Calculated properties

Crystal; Case; Functional; Bader partial charge q on one aluminum atom lying 2.2 Å from the defect center [e]; Average partial charge from Bader analysis of 2 oxygen atoms 2.3 Å away from the defect center [e]; Average partial charge from Bader analysis of 2 oxygen atoms 2.4 Å away from the defect center [e]; Bader partial charge q on one aluminum atom lying 2.4 Å from the defect center [e]; Bader partial charge q on one aluminum atom lying 2.6 Å from the defect center [e]; Bader partial charge q on one oxygen atom lying 2.8 Å from the defect center [e]
sapphire (aluminum(III) oxide); complex formed by a substitutional Ga impurity at the Al site and a substitutional N impurity at the O site, charge state -1; r2SCAN; 2.51; -1.63; -1.58; 2.50; 2.51; -1.69